Within DLPNO-CCSD(T)/CBS//B3LYP-D4 plus ωB97M-V/SMD solvation with no outer waters, the aqueous equilibrium [MoF6(OH)]⁻ + HF ⇌ [MoF7]⁻ + H2O (remark: not checked against measurements, and ωB97M-V/SMD's mean absolute error on binding constants is 8.1 log units) is found to have a logarithm of the equilibrium constant (log_10 K) at 25 °C of -0.3.
the ligand-exchange equilibrium [MoOF3(OH)(H2O)] + HF ⇌ [MoOF4(H2O)] + H2O in water was studied in PBE0-D3(BJ)/SMD//B3LYP-D4 with no outer waters (remark: not checked against measurements, and ωB97M-V/SMD's mean absolute error on binding constants is 8.1 log units), where its logarithm of the equilibrium constant (log_10 K) at 25 °C equals 0.5.